1. hydroxyl-terminated wurtzite ZnO(0001) with bridging OH at a surface density of 5.6 nm⁻², surface O atom (bonded to H and Zn, and to Zn of the adsorbate; donating an H bond to O; 0.6 Å above the adsorbate-free surface's top heavy atom) beside the adsorbed product of the step O-ZnEt* + H2O2 → O-Zn(OEt)* + H2O (earlier: ZnEt2 binds at O-H and loses Et as C2H6), θ = 0.92 nm⁻²: HSE06 ΔSCF on r²SCAN+rVV10 geometries (remark: its lab check passed, but had no case like this; the slab has an unscreened polarization field; the slab's own field lowers the top's lines by roughly 0.2 eV against the substrate's; the product may have lower forms) EB(O 1s) (adsorbate-free surface E_vac = 0, calibrated to one experimental line) 534.27 eV, binding energy offset of the oxygen 1s photoemission peak from the substrate's own peak 1.16 eV